Computed values

otherwise clean InP(110), reaction AsH3(g) + Cl* → AsH2* + HCl(g) (exchange with a surface group; the molecule's H atom bonds to the surface group's Cl atom, and the rest of the molecule stays on the surface) at a surface In atom, a neighbouring P bears H, 1.47 nm² cell
functional: r2SCAN+rVV10
remark: the saddle may be that of another motion
ΔE_ZPE of the intrinsic activation barrier (adsorbed state → TS): -0.04 eV
ZPE contribution to the saddle-point energy relative to the separated reactants: 0.02 eV

α-cristobalite SiO2(101) with 4.9 single silanols per nm², reaction O-Mn(EtCp)* + HCOOH → O-Mn(O2CH)* + EtCpH (co-reactant's ligand exchange; following O-H* + Mn(EtCp)2 → O-Mn(EtCp)* + EtCpH; the grafted Mn is bonded to one O and one OH of the surface), 1.63 nm² cell
functional: r2SCAN+rVV10
ΔE_ZPE of the intrinsic activation barrier (adsorbed state → TS): -0.10 eV
ZPE contribution to the saddle-point energy relative to the separated reactants: -0.10 eV
change in the pre-reaction adsorption energy on including ZPE: 0.00 eV
zero-point energy correction to the reaction energy from the separated reactants to the separated products: 0.02 eV

β-Si3N4(0001) terminated with 6.0 NH2/nm² and 6.0 NH/nm², etch step (*N)2(*NH)SiF + HF(g) + iPrOH(g) → (*N)2SiF2···*NH2 + CH3(CH(CH3)(OH))(g) (HF adding across the Si-N back bond (to *NH), with iPrOH as the proton's relay), 1.50 nm² slab cell
functional: r2SCAN+rVV10
change in zero-point energy from the adsorbed state to the transition state: -0.12 eV
change in zero-point energy from the separated reactants to the transition state: -0.05 eV
zero-point-energy correction to the reactant co-adsorption energy before reaction: 0.07 eV
zero-point energy correction to the reaction energy, from separated reactants to separated products: 0.14 eV

Rh(111) with 4.0×10¹⁴ Br/cm² on its terrace, etch step *RhBr2 + *Br → RhBr3(g) (the Rh is an adatom, and takes Br from the terrace), 0.99 nm² slab cell
functional: r2SCAN+rVV10
remark: r2SCAN+rVV10's magnetism here may be an artefact; the saddle may be that of another motion
zero-point correction to the activation barrier: 0.00 eV

GaAs (001) (beta2(2x4) reconstruction, otherwise clean), reaction SH* → S* + H* (decomposition of an adsorbed fragment; the group's H moves to a surface As atom that is three or more bonds from its site, and its S atom bonds to a surface Ga atom that is two bonds from its site) at a threefold atom at the trench's edge and the dimer atom that it bears (Ga-SH and As-H), in-plane supercell area 2.55 nm²
functional: r2SCAN+rVV10
zero-point correction to the activation barrier: -0.07 eV
zero-point energy correction to the reaction energy: 0.01 eV

otherwise H-passivated C(111) diamond surface, reaction H(g) + CH3* → CH4(g) (abstraction by a radical) at a surface C atom, neighbouring C site occupied by H, cell area 0.88 nm²
functional: r2SCAN+rVV10
ΔE_ZPE of the intrinsic activation barrier (adsorbed state → TS): 0.03 eV
ZPE contribution to the saddle-point energy relative to the separated reactants: 0.04 eV
change in the pre-reaction adsorption energy on including ZPE: 0.01 eV
zero-point energy correction to the reaction energy from the separated reactants to the separated products: 0.13 eV

(110)-oriented GaSb with a clean surface, etch step (*Sb)2(*SbH)GaBr → the surface without it + GaBr(g) (GaBr leaving; once the site has reacted with 1 HBr), 1.58 nm² slab cell
functional: r2SCAN+rVV10
remark: it's only for a move to another site; the saddle may be that of another motion
zero-point correction to the activation barrier: -0.04 eV

(2×1) Ge(100) with one hydrogen atom chemisorbed on each atom of the surface dimers, etch step (*Ge)2(*GeH)Ge(CH3) + HF(g) → (*Ge)2GeF(CH3) + *GeH2 (HF breaking the Ge-Ge dimer bond), A_cell = 1.28 nm²
functional: r2SCAN+rVV10
vibrational zero-point correction to ΔE‡ with respect to the pre-reaction adsorption complex: -0.06 eV
vibrational zero-point correction to the saddle-point energy relative to the infinitely separated reactants: -0.01 eV
ZPE(adsorbed reactant state) − ZPE(separated reactants): 0.04 eV
zero-point term in the energy of reaction, referenced to the separated reactants: 0.01 eV

stepped (0001) surface of 4H-SiC (bilayer step height), all other surface sites capped by H, reaction SiH2Cl2(g) → SiHCl2* + H* (dissociative adsorption) at two neighbouring atoms of a step's edge (bare C and bare C), in-plane supercell area 2.62 nm²
functional: r2SCAN+rVV10
remark: the saddle covers only part of the step
ΔE_ZPE of the intrinsic activation barrier (adsorbed state → TS): -0.09 eV
ZPE contribution to the saddle-point energy relative to the separated reactants: -0.09 eV

fluorine-passivated α-Al2O3(0001) with 10.2 fluorine atoms per nm², ligand transfer F* + AlH(CH3)2 → H* + AlF(CH3)2, which hands H to a top Al atom (originally bonded to 2 O and 2 F), 1.37 nm² slab cell
functional: r2SCAN+rVV10
remark: the saddle may be that of another motion; the starting site has a lower form
change in zero-point energy from the adsorbed state to the transition state: -0.02 eV
change in zero-point energy from the separated reactants to the transition state: 0.07 eV

bare (111)B face of InAs reconstructed with 2×2 periodicity, reaction PH3(g) → PH2* + H* (dissociative adsorption) at two atoms of one trimer (bare As and bare As), in-plane supercell area 1.92 nm²
functional: r2SCAN+rVV10
ΔE_ZPE of the intrinsic activation barrier (adsorbed state → TS): -0.09 eV
ZPE contribution to the saddle-point energy relative to the separated reactants: -0.05 eV
change in the pre-reaction adsorption energy on including ZPE: 0.04 eV

bixbyite In2O3(111) with a bridging hydroxyl coverage of 3.4 OH/nm², reaction O-InMe2* + H2O2 → O-InMe(OMe)* + H2O (oxidant's insertion; following O-H* + InMe3 → O-InMe2* + CH4; the grafted In is bonded to one O and one OH of the surface), in-plane supercell area 1.78 nm²
functional: r2SCAN+rVV10
remark: other bonds change too
ΔE_ZPE of the intrinsic activation barrier (adsorbed state → TS): -0.08 eV
ZPE contribution to the saddle-point energy relative to the separated reactants: -0.01 eV
zero-point energy correction to the reaction energy from the separated reactants to the separated products: 0.01 eV

otherwise clean GaN(11-20), reaction N2H4(g) + H* → N2H3* + H2(g) (exchange with a surface group; the molecule's H atom bonds to the surface group's H atom, and the rest of the molecule stays on the surface) at a surface Ga atom, A_cell = 1.14 nm²
functional: r2SCAN+rVV10
ΔZPE‡ relative to the adsorbed pre-reaction complex: -0.15 eV
ΔE_ZPE of the TS, referenced to infinitely separated reactants: -0.05 eV
vibrational zero-point contribution to the adsorption energy ΔE_ads in the pre-reaction complex: 0.10 eV
zero-point energy correction to the reaction energy (separated reactants to separated products): -0.16 eV

clean (110) surface of GaAs, reaction PH3(g) → PH2* + H* (dissociative adsorption; PH2 goes to the In atom and H to the As atom) at two bonded surface atoms (bare In and bare As), in-plane supercell area 1.35 nm²
functional: r2SCAN+rVV10
remark: the adsorbed state is at another site
ΔE_ZPE of the intrinsic activation barrier (adsorbed state → TS): -0.12 eV
change in the pre-reaction adsorption energy on including ZPE: 0.07 eV

clean TiO2(110) (rutile), ligand transfer O* + PCl3 → O-PCl2* + Cl*, which hands Cl to a top Ti atom (originally bonded to 5 O), 1.15 nm² slab cell
functional: r2SCAN+rVV10
remark: its electronic state is in doubt; other bonds change too; sensitive to the slab's thickness; the saddle covers only a later part of the step; the surface has already gained unpaired spins
change in zero-point energy from the adsorbed state to the transition state: 0.00 eV

(2×1) Si(100) with Cl on every dimer atom, one each, etch step F(g) → F (on its neighbour Si), with the surface's Si-Si (the named bond) parted (the first reaction of F• near the Si-Si dimer bond of (*Si)2(*SiCl)SiCl), 1.18 nm² slab cell
functional: r2SCAN+rVV10
remark: its electronic state is in doubt; the etchant has already bound at the start; the saddle may be that of another motion
ZPE correction to the activation energy (from the start of the reaction path): -0.03 eV
change in zero-point energy from the separated reactants to the transition state: 0.02 eV

clean cobalt (0001) surface, reaction WF5* → WF4* + F* (further dissociation; following WF6 → WF5* + F*; the grafted W is bonded to five Co of the surface), in-plane supercell area 0.84 nm²
functional: r2SCAN+rVV10
zero-point correction to the activation barrier: -0.02 eV
zero-point energy correction to the reaction energy: -0.02 eV

otherwise bare Ge(001)-(2×1), reaction CH3* + H* → CH4(g) (recombinative desorption) at facing atoms of two dimer rows (Ge-CH3 and Sn-H), in-plane supercell area 2.56 nm²
functional: r2SCAN+rVV10
zero-point correction to the activation barrier: -0.05 eV
ZPE correction to the reaction energy, with separated products as the final state: 0.04 eV

clean palladium (111) surface, reaction NH3 → NH2* + H* (dissociative adsorption), in-plane supercell area 1.05 nm²
functional: r2SCAN+rVV10
remark: r2SCAN+rVV10's magnetism here may be an artefact
ΔE_ZPE of the intrinsic activation barrier (adsorbed state → TS): -0.27 eV
ZPE contribution to the saddle-point energy relative to the separated reactants: -0.16 eV
change in the pre-reaction adsorption energy on including ZPE: 0.10 eV
change in the product's energy relative to the separated reactants on including ZPE: -0.06 eV

Si0.5Ge0.5(100)-2×1 capped with one Cl per dimer atom, etch step (*Ge)(*Si)SiCl2 + HCl(g) → (*Si)SiCl3 + *GeH (HCl breaking the Si-Ge back bond; once the site has reacted with 1 Cl2), 1.22 nm² slab cell
functional: r2SCAN+rVV10
remark: includes the strain of a crowded layer; one random arrangement of the alloy; other bonds change too
change in zero-point energy from the adsorbed state to the transition state: -0.09 eV
change in zero-point energy from the separated reactants to the transition state: -0.06 eV

clean (001) facet of m-WO3, etch step F2(g) → F (on 1 O) + F (on 1 W) (F2 breaking its F-F bond), 1.08 nm² slab cell
functional: r2SCAN+rVV10
change in zero-point energy from the adsorbed state to the transition state: -0.01 eV
change in zero-point energy from the separated reactants to the transition state: 0.02 eV
ZPE contribution to the adsorption energy of the unreacted adsorbed state: 0.03 eV
zero-point correction to ΔEr, infinitely separated reactants to product: 0.05 eV

clean w-ZnO(10-10), reaction ZnEt2 → ZnEt* + Et* (dissociative adsorption), in-plane supercell area 1.34 nm²
functional: r2SCAN+rVV10
ΔE_ZPE of the intrinsic activation barrier (adsorbed state → TS): 0.00 eV
ZPE contribution to the saddle-point energy relative to the separated reactants: -0.01 eV
change in the pre-reaction adsorption energy on including ZPE: -0.01 eV
change in the product's energy relative to the separated reactants on including ZPE: -0.02 eV

bare Cu(100), reaction AlMe3 → AlMe2* + Me* (dissociative adsorption), 1.01 nm² cell
functional: r2SCAN+rVV10
remark: the saddle may be that of another motion
ΔE_ZPE of the intrinsic activation barrier (adsorbed state → TS): -0.03 eV
ZPE contribution to the saddle-point energy relative to the separated reactants: -0.01 eV

hexagonal BN monolayer, reaction ZnEt2 → ZnEt* + Et* (dissociative adsorption), A_cell = 1.35 nm²
functional: r2SCAN+rVV10
ΔZPE‡ relative to the adsorbed pre-reaction complex: -0.02 eV
ΔE_ZPE of the TS, referenced to infinitely separated reactants: 0.00 eV
vibrational zero-point contribution to the adsorption energy ΔE_ads in the pre-reaction complex: 0.02 eV
ZPE correction to ΔEr, separated reactants → product: 0.03 eV

AlOF in the amorphous phase, ligand transfer F* + SiCl(CH3)3 → Cl* + SiF(CH3)3, which hands Cl to a top Al atom (originally bonded to 4 F and 2 O), 1.39 nm² slab cell
functional: r2SCAN+rVV10
remark: one site of one small amorphous model; the starting site has a lower form
change in zero-point energy from the adsorbed state to the transition state: -0.03 eV
change in zero-point energy from the separated reactants to the transition state: -0.03 eV
ZPE contribution to the adsorption energy of the unreacted adsorbed state: 0 eV
zero-point energy correction to the reaction energy, from separated reactants to separated products: 0.00 eV

GaF3(01-12) with one added GaF3 unit, ligand transfer F* + Si(CH3)4 → CH3* + SiF(CH3)3, which hands CH3 to the added Ga atom (originally bonded to 6 F), 2.01 nm² cell
functional: r2SCAN+rVV10
remark: the saddle covers only part of the step; the saddle may be that of another motion
change in zero-point energy from the adsorbed state to the transition state: -0.05 eV
change in zero-point energy from the separated reactants to the transition state: -0.02 eV

bare monoclinic HfO2(-111), reaction AlMe2(OiPr) → AlMe(OiPr)* + Me* (dissociative adsorption), 1.31 nm² cell
functional: r2SCAN+rVV10
ΔZPE‡ relative to the adsorbed pre-reaction complex: -0.02 eV
ΔE_ZPE of the TS, referenced to infinitely separated reactants: 0.02 eV
vibrational zero-point contribution to the adsorption energy ΔE_ads in the pre-reaction complex: 0.03 eV
ZPE correction to ΔEr, separated reactants → product: 0.04 eV

clean AlN(10-10), reaction GaCl3(g) → GaCl2* + Cl* (dissociative adsorption; GaCl2 goes to the N atom and Cl to the Al atom) at two top atoms that face each other across a trough (bare Al and bare N), 1.23 nm² cell
functional: r2SCAN+rVV10
remark: other bonds change too
ΔE_ZPE of the intrinsic activation barrier (adsorbed state → TS): -0.01 eV
ZPE contribution to the saddle-point energy relative to the separated reactants: 0.01 eV
change in the product's energy relative to the separated reactants on including ZPE: 0.01 eV

(111) CaF2, ligand transfer F* + Sn(acac)2 → acac* + SnF(acac), which hands acac to a top Ca atom (originally bonded to 7 F), 1.52 nm² slab cell
functional: r2SCAN+rVV10
change in zero-point energy from the adsorbed state to the transition state: 0.00 eV
change in zero-point energy from the separated reactants to the transition state: 0.00 eV
ZPE contribution to the adsorption energy of the unreacted adsorbed state: 0 eV
zero-point energy correction to the reaction energy, from separated reactants to separated products: -0.01 eV

Ru(10-10) with 4.4×10¹⁴ F/cm² on its terrace, etch step *RuF4 + *F → RuF5(g) (the Ru is an adatom, and takes F from the terrace), 0.92 nm² slab cell
functional: r2SCAN+rVV10
remark: its electronic state is in doubt; other bonds change too; r2SCAN+rVV10's magnetism here may be an artefact
zero-point correction to the activation barrier: -0.02 eV